Calculated properties

At the PBEsol level, sodium antimony disulfide (#15) shows an average distance from the Sb site to its 2 nearest neighbors of 2.490 Å.
According to r2SCAN, Ca3Ga2Sb4 (#15) has an average distance from the Sb site to its 2 nearest neighbors of 2.676 Å.